Co<sub>6</sub>NiPt (P4/mmm) (m/n superlattice, m = 1, n = 1) was studied in DFT (PBEsol), where its density of states within about 0.4 eV of the Fermi level equals 1.132 states/eV per atom, its spin polarisation near the Fermi level equals -61.87 %, its shear modulus (Hill average) equals 117.4 GPa, its Young's modulus (Hill average) equals 302.8 GPa, its elastic constant C11 equals 434.4 GPa and its elastic constant C12 equals 106.3 GPa.
Within SevenNet-l3i5 (machine-learned potential), ordered TiPdSi<sub>0.5</sub>Ge<sub>0.5</sub> (Pmn2<sub>1</sub>) is found to have a highest zone-centre vibration of the computed cell of 352.1 cm⁻¹.
Mg2ZrTiO6 (R3) (1 + 1 superlattice) was studied in SevenNet-l3i5 (machine-learned potential), where its elastic Debye temperature equals 614.0 K.
Ca<sub>2</sub>SnPbAsP (Pm) (m/n superlattice, m = 2, n = 2) was studied in DFT-LDA, where its density of states within about 0.4 eV of the Fermi level equals 0.243 states/eV per atom.
WPt (Pmma) was studied in DFT (r2SCAN), where its formation energy equals -0.2 eV/atom.
RuIrNi<sub>4</sub>Al<sub>2</sub>C (P4/mmm) (m/n superlattice, m = 2, n = 2) was studied in DFT (r2SCAN), where its formation energy equals -0.3 eV/atom.
Within r²SCAN+SOC, Ta<sub>2</sub>Zn<sub>3</sub>Pt<sub>3</sub> (Pmm2) (m/n superlattice, m = 1, n = 1) is found to have a volume of 15 Å³/atom.
Hf2ZrTiC2Si2 (P1) (2 + 2 superlattice) was studied in SevenNet-l3i5 (machine-learned potential), where its bulk modulus equals 153 GPa.
YSiGe (P6/mmm) (m/n superlattice, m = 1, n = 1) was studied in r²SCAN+D3(BJ)+SOC, where its density of states within about 0.4 eV of the Fermi level equals 0.454 states/eV per atom.
TiCoB<sub>3</sub> (Cmcm) was studied in hybrid DFT (HSE06), where its density of states within about 0.4 eV of the Fermi level equals 0.135 states/eV per atom.
Within r²SCAN+rVV10, CaCo<sub>2</sub>Ga<sub>2</sub> (Fddd) is found to have a formation energy of -0.2 eV/atom.
NaLaNiCuAs2 (P3m1) (1 + 1 superlattice) was studied in SevenNet-l3i5 (machine-learned potential), where its volume equals 20 Å³/atom.